PBEsol on HSE06 geometries predicts that Ca_Zr–Ta_Zr in baddeleyite (zirconium(IV) oxide) (charge 0, spin 1/2, about C1 symmetry, nucleus: Zr with 7 O at 2.04 to 2.27 Å, 2.13 Å from the atom with the most spin) (remark: this charge is never the stable one; the isotropic part lacks core polarization) has a b(⁹¹Zr) (axial hf coupling, A∥ = a + 2b) of 0.31 MHz.
PBEsol on HSE06 geometries gives Y_Hf–Va_O in ordered Hf₀.₅Zr₀.₅O₂ in Pc (polar orthorhombic phase, Hf and Zr in alternate (001) planes, charge 0, spin 1/2, on the O site with 2 Hf and 1 Zr at a mean 2.11 Å, about C1 symmetry, nucleus: Zr with 7 O at 2.04 to 2.28 Å, 3.54 Å from the atom with the most spin) (remark: the isotropic part lacks core polarization) a b(⁹¹Zr) (axial hf coupling, A∥ = a + 2b) of -0.62 MHz.